{"compound": "baddeleyite-type hafnium(IV) oxide", "system": "arsenic on the oxygen site, at the O site with 4 Hf neighbors (average distance 2.20 Å), spin moment 0 μB in the +3 charge state and 1 μB in the +2 charge state, with the +2 charge state in a metastable structure", "method": "r2SCAN", "remark": "it has rearranged away from the named sites; one charge is never the lowest (negative U); the host also self-traps holes; such barriers missed their lab check, and real ones can be far lower", "classical activation energy for hole capture at charge +2, from the CC diagram [eV]": 0.25}